{"formula": "HgCd3SeTe3", "sg": "P3m1", "xc": "PET-OMat-S (machine-learned potential)", "volume [Å³/atom]": 34.8}
{"formula": "LaIr2B2N", "sg": "I4/mmm", "case": "+1.6% strain applied along the [001] axis", "xc": "LDA", "volume [Å³/atom]": 12.5}
{"formula": "Hf2TaNbGe2", "sg": "Immm", "xc": "PBEsol", "volume [Å³/atom]": 17.9}
{"formula": "Hf4N2AsTe", "sg": "P-6m2", "xc": "HSEsol", "volume [Å³/atom]": 15.7}
{"formula": "Pb2IrO3", "sg": "Immm", "xc": "SevenNet-0 (machine-learned potential)", "volume [Å³/atom]": 16.0}
{"formula": "GaAl2PBi2", "sg": "P3m1", "xc": "PBEsol", "volume [Å³/atom]": 27.8}
{"formula": "L12 Fe3Al", "xc": "PBEsol", "volume [Å³/atom]": 11.7}
{"formula": "FrAgHgS2", "sg": "I-4m2", "xc": "r²SCAN", "volume [Å³/atom]": 27.7}